Computed values

tetragonal CaZn4Ge3 in P4/mmm by DFT-r2SCAN → reflectivity at 450 nm 58 %, reflectivity at 550 nm 53 %, reflectivity at 633 nm 53 %, reflectivity at 650 nm 53 %